| formula | symmetry | theory | result |
|---|---|---|---|
| K4EuSi2Te6 | #146 | GGA-PBE | crystal density 3.82 g/cm³; energy relative to competing phases 12 meV/atom; cohesive energy (E_coh) 3.10 eV/atom |
| CrAsS4 | C2/m | GGA-PBE | maximum local magnetic moment 2.43 μB; spontaneous magnetization 0.00 T; energy change from FM to the most stable non-FM ordering -22 meV per magnetic atom |